Simulation summary

Calculations on tetragonal NiCoSi4 (space group P4/mmm) with DFT-PBE yield a ρ of 4.898 g/cm3, a mean nearest-neighbour distance of 2.322 Å, a mean interatomic distance between nickel and its 8 nearest neighbouring atoms of 2.344 Å and a mean interatomic distance between cobalt and its 8 nearest neighbouring atoms of 2.317 Å.
With PET-OMat-S+D3(BJ) (machine-learned potential), we obtain for cubic K8Se3S (space group Pm-3m) an enthalpy of formation of -1.14 eV per atom.
Calculations on the (110) face of tetragonal KRbCl2 (space group P4/mmm) (9.4 Å film) with HSEsol yield a theoretical smallest valence-to-conduction band gap at the same k-point of 6.107 eV.
Experiment gives Ga (Cmce) a work function of 4.32 eV (polycrystal, photoelectric effect). With DFT (LDA), we obtain for the (010) surface of Ga (space group Cmce) (7.6 Å film) an electron work function of 4.41 eV.